First-principles data

- α-cristobalite SiO2(101) with 4.9 single silanols per nm², reaction O-Co(iPr-amd)* + H2O → O-Co(OH)* + HiPr-amd (co-reactant's ligand exchange; following O-H* + Co(iPr-amd)2 → O-Co(iPr-amd)* + HiPr-amd; the grafted Co is bonded to one O and one OH of the surface; iPr-amd = N,N'-diisopropylacetamidinato), 1.63 nm² cell: transition-state theory on ωB97M-V//r²SCAN+rVV10 (remark: r2SCAN+rVV10 missed its lab check on barriers; a lower path may exist; the products lie above the transition state; the reference surface isn't in its lowest form; the reference surface relaxed to a lower form) log10 of the surface reaction rate constant in s⁻¹, starting from the adsorbed state, at 100 °C 10.1, log10 of the surface reaction rate constant in s⁻¹, starting from the adsorbed state, at 200 °C 10.7, log10 of the surface reaction rate constant in s⁻¹, starting from the adsorbed state, at 300 °C 11.0, log10 of the surface reaction rate constant in s⁻¹, starting from the adsorbed state, at 400 °C 11.3